zirconia [P4₂/nmc]
functional: LDA
calculated band gap: 3.91 eV
expt.: band gap 5.8 eV (tetragonal)

barium orthotitanate [I4/mmm], at the lattice parameters of Ba₂HfO₄
functional: HSE
calculated band gap: 3.12 eV

ordered GaP₀.₇₅As₀.₂₅ [P-4m2]
functional: SevenNet-l3i5 (machine-learned potential)
remark: without LO-TO splitting
highest Γ-point phonon frequency: 333 cm⁻¹

Nb2MoRu9 [P4/mmm], at 2 GPa
functional: MACE-MPA-0 (machine-learned potential)
volume per atom: 14.8 Å3/atom

PbZrO₂Se [P4/mmm], 6 GPa
functional: r²SCAN
volume per atom: 18.0 Å3/atom

rock-salt lanthanum monosulfide [Fm-3m]
functional: GGA-PBEsol
remark: without LO-TO splitting
highest Γ-point phonon frequency: 268 cm⁻¹

rock-salt silver chloride [Fm-3m], under uniaxial strain of -1.5% in the [001] direction
functional: LDA
strain energy: 0.895 meV/atom
axial stress under uniaxial loading (tensile positive): -0.996 GPa

ordered AlAs₀.₅Sb₀.₅ [P-4m2]
functional: rSCAN
orientationally averaged effective hole mass (harmonic average): 0.220 m0

CoFeN₂ [P-4m2], +2.4% biaxial strain in (001), no Poisson relaxation
functional: PET-OMat-S (machine-learned potential)
remark: without LO-TO splitting
highest Γ-point phonon frequency: 560 cm⁻¹

InBSb₂ [P3m1]
functional: PET-OMAD-S (machine-learned potential)
volume per atom: 25.0 Å3/atom

Fe₂Ga [Cmmm], 12 GPa
functional: GGA-PBEsol
net spin moment: 0.00 μ_B/atom

WGeSi [I4mm], +3.38% shear strain between [100] and [001]
functional: CHGNet 0.3.0 (machine-learned potential)
strain energy: 1.764 meV/atom
shear stress component: 1.264 GPa

tungsten disulfide, 2D form, in-plane strain: +0.75%, biaxial
functional: GGA-PBE
lowest Γ-point phonon frequency excluding acoustic modes (imaginary reported as negative): 286.1 cm⁻¹

ordered Cd₀.₅Zn₀.₅Cl₂, 2D form
functional: PW91
calculated band gap: 4.02 eV

Ca₆N₂SbAs [Fm-3m], (110) biaxial strain, ε = +2.4%
functional: PET-OMat-S (machine-learned potential)
strain energy: 10.81 meV/atom
half-trace of the in-plane stress tensor (compression negative): 3.054 GPa

ordered Sr₀.₅Ca₀.₅O [R-3m]
functional: r²SCAN
remark: doubtful: it includes the strain energy of another functional's geometry
formation enthalpy: -3.04 eV atom⁻¹

RuMn₃N [C2]
functional: PET-OMat-S (machine-learned potential)
remark: not the ground state; doubtful: it relaxed to a cell whose proportions differ from the given one's by over 8%
formation enthalpy: 0.07 eV atom⁻¹

KBiHf₂Se₆ [P4/mmm]
functional: MACE-MPA-0 (machine-learned potential)
formation enthalpy: -0.86 eV atom⁻¹

indium oxide [P3₁21], (11-20) biaxial strain, ε = +1%
functional: RPBE
remark: doubtful
orientationally averaged effective hole mass (harmonic average): 2.048 m0

Al₅InGa₂N₂As₆ [Pm]
functional: GGA-PBEsol
formation enthalpy: -0.40 eV atom⁻¹

Hf₂N₂S [P-3m1]
functional: GGA-PBEsol
relative energy vs. the P63/mmc polymorph: 17.69 meV/atom

ordered Na₀.₅Li₀.₅S [P6₃/mmc], (0001) biaxial strain, ε = +1.5%
functional: WC
average electron effective mass: 0.40 m0

SnReSe₄ [P2/m]
functional: rev-vdW-DF2
density of states N(E) averaged over approximately E_F ± 0.2 eV: 0.662 states/eV per atom
spin polarization around the Fermi energy: 17.36 %
maximum local spin moment: 0.750 μB

TaNbN2 [P-6]
functional: GGA-PBEsol
volume per atom: 11.2 Å3/atom